Compound  Symmetry  Method  Result
C10H5ClF2N2OS  P-1  r²SCAN+rVV10  calculated minimum direct band gap 2.89 eV
tetragonal Ba4SrF10  I4/m  HSE06  calculated minimum direct band gap 8.84 eV; calculated band gap including spin-orbit coupling 8.74 eV